Computed values

cubic Sr3CaF8 in Pm-3m
functional: DFT-r2SCAN
electronic permittivity: 2.17
lowest optical vibration: 113 cm⁻¹
top vibration frequency: 409 cm⁻¹

monoclinic Pb2BrCl3 in P21/m
functional: DFT-r2SCAN
electronic permittivity: 5.06

hexagonal NaLi2F3 in P-62m
functional: DFT-r2SCAN
electronic permittivity: 1.74

monoclinic LaV3O9 in P21/m
functional: DFT-r2SCAN
electronic permittivity: 4.30
lowest optical vibration at Γ: 67 cm⁻¹
highest vibration at Γ, with the longitudinal shift: 1033 cm⁻¹

triclinic GaSiO2(PO4) in P1
functional: DFT-r2SCAN
electronic permittivity: 2.53
lowest optical vibration at Γ: 117 cm⁻¹
highest vibration at Γ, with the longitudinal shift: 1241 cm⁻¹

In2S3 in Pbcn
functional: DFT-r2SCAN
electronic permittivity: 8.36
experimental value: In2S3 (I41/amd): electronic permittivity 6.5

rhombohedral Cs2RbAu3P2 in R-3m
functional: DFT-r2SCAN
electronic permittivity: 6.44

AgBr in Cmmm
functional: DFT-r2SCAN
electronic permittivity: 5.36
lowest optical vibration: -19 cm⁻¹
highest vibration at Γ, with the longitudinal shift: 139 cm⁻¹
experimental value: AgBr (Fm-3m): electronic permittivity 4.6 (from n squared)

LuRhF6 in R-3
functional: DFT-r2SCAN
electronic permittivity: 2.64
lowest optical vibration at Γ: 123 cm⁻¹
highest vibration at Γ, with the longitudinal shift: 626 cm⁻¹

tetragonal sodium hexafluorohafnate in P42/mnm
functional: DFT-r2SCAN
electronic permittivity: 1.95
lowest optical vibration at Γ: 38 cm⁻¹
highest vibration at Γ, with the longitudinal shift: 596 cm⁻¹

monoclinic niobium oxide diiodide in C2
functional: DFT-r2SCAN
electronic permittivity: 6.85

AgGaSnSe4 in I-4
functional: DFT-r2SCAN
electronic permittivity: 7.67